{"compound": "organosilicate glass (SiCOH) with two methyl groups to three Si (modelled as Si27C18O45H54)", "system": "reaction Si-CH3 + H2S → Si-SH + CH4 of one molecule with one Si-CH3 bond, at one 1.84 Å bond picked for a low product, with the attacked Si bonded to 3 O and 1 C, and the leaving C to 3 H and 1 Si at angles of 110°, 111° and 111° to the bond", "method": "r2SCAN on r2SCAN+rVV10 geometries", "remark": "not checked against measurements; the glass is a bond-switching model", "E(pre-reaction complex) − E(empty glass) − E(free molecule) [eV]": -0.13}
{"compound": "hydrogenated amorphous silicon carbonitride (SiCN:H) with 39% H (modelled as Si36N22C28H54)", "system": "reaction Si-H + HCl → Si-Cl + H2 of one molecule with one Si-H bond, at one 1.5 Å bond picked as typical, with the attacked Si bonded to 1 H, 1 N and 2 C, and the leaving H to 1 Si", "method": "PBE0-D3(BJ) on r2SCAN+rVV10 geometries", "remark": "not checked against measurements; the glass is a bond-switching model", "E(pre-reaction complex) − E(empty glass) − E(free molecule) [eV]": -0.46}